DFT results

Calculations on Ta substituting for Nb in C15 NbCr2 (space group Fd-3m) (1 in 8) with DFT-PBEsol (remark: doubtful: it includes the strain energy of another functional's geometry) yield a ΔE_sub of -0.28 eV.
With rev-vdW-DF2, we obtain for phosphorus substituting for sulfur (next to 1 Hf and 2 Pt) in monoclinic HfPtS2Te2 (space group Pm) (1 in every 8 substituted) a ΔE_sub of 1.10 eV.
With rev-vdW-DF2, we obtain for P substituting for Se in MoSeTe (space group P-6m2) (1 in 8) a ΔE_sub of 0.97 eV.
With MACE-MPA-0 (machine-learned potential), we obtain for zirconium substituting for titanium in orthorhombic TiTaSi2 (space group Immm) (1 in every 8 substituted) a ΔE_sub of 0.11 eV.
Calculations on Ge substituting for In in corundum-type In2O3 (space group R-3c) (1 in 16) with WC (remark: doubtful: it includes the strain energy of another functional's geometry) yield a ΔE_sub of 0.62 eV.
With DFT-PBE, we obtain for cadmium substituting for copper in monoclinic CuInO2 (space group C2/m) (+0.75% biaxial strain in the (11-20) plane, 1/9 doping) (remark: doubtful: it includes the strain energy of another functional's geometry) a ΔE_sub of 0.13 eV.
With DFT-r2SCAN, we obtain for lithium substituting for zinc (site 2 of 5) in trigonal HgZn5SeTe5 (space group P3m1) (1 in every 15 substituted) (remark: doubtful: it includes the strain energy of another functional's geometry) a ΔE_sub of -0.81 eV.
With DFT-PBEsol, we obtain for zinc substituting for nickel in tetragonal Ni2B (space group I4/mcm) (1 in every 16 substituted) (remark: doubtful: it includes the strain energy of another functional's geometry) a ΔE_sub of 0.60 eV.
With PBE+D3(BJ), we obtain for antimony substituting for selenium (site 3 of 3) in trigonal Pt3SSe3Te2 (space group P3m1) (1 in every 12 substituted) a ΔE_sub of 0.05 eV.
Calculations on selenium substituting for sulfur (next to 3 Mo) in hexagonal MoZrS4 (space group P-6m2) (1 in every 16 substituted) with PBE+D3(BJ) yield a ΔE_sub of 0.28 eV.
With DFT-r2SCAN, we obtain for tin substituting for aluminum (site 1 of 2) in orthorhombic InB2AlP4 (space group Amm2) (1 in every 4 substituted) a ΔE_sub of 2.49 eV.
With vdW-DF-cx, we obtain for silicon substituting for nitrogen (next to 3 Ga and 1 Sc) in hexagonal Ga2ScN3 (space group P6_3mc) (1 in every 24 substituted) (remark: doubtful: it includes the strain energy of another functional's geometry) a ΔE_sub of 4.08 eV.
With PBE+D4, we obtain for indium substituting for aluminum (site 1 of 4) in monoclinic CuAl7 (space group C2/m) (1 in every 21 substituted) (remark: doubtful: the cell isn't fully relaxed) a ΔE_sub of 0.93 eV.
Calculations on silicon substituting for gallium in cubic Ga4As3P (space group P-43m) (1 in every 16 substituted) with revPBE+D3(BJ) (remark: doubtful: it includes the strain energy of another functional's geometry) yield a ΔE_sub of 1.46 eV.
With DFT (LDA), we obtain for Se substituting for Cl in CsHClF (space group Ima2) (1 in 8) (remark: doubtful: it includes the strain energy of another functional's geometry) a ΔE_sub of 3.44 eV.
With DFT (LDA), we obtain for chlorine substituting for oxygen (4-fold site) in monoclinic LiBO2 (1 in every 16 substituted) (remark: doubtful: it includes the strain energy of another functional's geometry) a ΔE_sub of 5.15 eV.
Calculations on Ge substituting for Sb (site 6 of 6) in In2Ga3AlSb6 (space group P3m1) (1 in 18) with PBEsol+D3(BJ) (remark: doubtful: it includes the strain energy of another functional's geometry) yield a ΔE_sub of 0.53 eV.
With DFT-PBEsol, we obtain for Mg substituting for In in InAl3PAs3 (space group Cm) (1 in 4) a ΔE_sub of 0.29 eV.
Calculations on Au substituting for Zn in Cu2ZnGeTe4 (space group I-4) (1 in 5) with r2SCAN+rVV10 (remark: doubtful) yield a ΔE_sub of 1.02 eV.
With PBE+D4, we obtain for hydrogen substituting for oxygen in cuprite Cu2O (1 in every 8 substituted) (remark: doubtful) a ΔE_sub of 2.81 eV.
With MACE-MPA-0 (machine-learned potential), we obtain for As substituting for Ge in Si4Ge3C (space group P-43m) (1 in 12) a ΔE_sub of -0.30 eV.
Calculations on mercury substituting for indium in rhombohedral ScInGa2O6 (space group R3) (1 in every 4 substituted) with RPBE (remark: doubtful: it includes the strain energy of another functional's geometry) yield a ΔE_sub of 4.87 eV.
With MACE-MPA-0 (machine-learned potential), we obtain for Bi substituting for Te (site 1 of 4) in Sb4SeSTe4 (space group P1) (1 in 12) a ΔE_sub of 0.42 eV.
With DFT-PBEsol, we obtain for S substituting for As (6-fold site) in a sheet of As2Te3 (1 in 12) (remark: doubtful) a ΔE_sub of 1.16 eV.
With SCAN, we obtain for zinc substituting for aluminum in rhombohedral In3AlO6 (space group R3) (1 in every 4 substituted) (remark: doubtful: it includes the strain energy of another functional's geometry) a ΔE_sub of 6.30 eV.
Calculations on nitrogen substituting for oxygen (site 4 of 4) in monoclinic Na2HPO4 (space group P2_1) (1 in every 16 substituted) with DFT-r2SCAN yield a ΔE_sub of 5.25 eV.
With DFT-PBE, we obtain for a vanadium substitutional in face-centered cubic Co (1 in every 27 substituted) (remark: doubtful) a ΔE_sub of -0.08 eV.
Calculations on mercury substituting for gallium in trigonal ScInGaN3 (space group P3m1) (1 in every 4 substituted) with DFT-PBE yield a ΔE_sub of 3.83 eV.
Calculations on Ge substituting for Ga (4-fold site) in GaVC2 (space group P3m1) (1 in 8) with PET-MAD-S 1.6 (machine-learned potential) yield a ΔE_sub of -0.58 eV.
With SevenNet-l3i5 (machine-learned potential), we obtain for Sb substituting for S (next to 5 La) in alpha-LaS2 (space group P21/c) (1 in 16) a ΔE_sub of 3.35 eV.
With PET-MAD-S 1.6+D3(BJ) (machine-learned potential), we obtain for germanium substituting for phosphorus in rhombohedral GaP (space group R-3m) (+0.75% biaxial strain in the (0001) plane, 1/14 doping) a ΔE_sub of 0.79 eV.
With DFT-PBE, we obtain for indium substituting for cadmium (site 1 of 3) in trigonal CdZnTe2 (space group P3m1) (1 in every 9 substituted) (remark: doubtful) a ΔE_sub of 0.84 eV.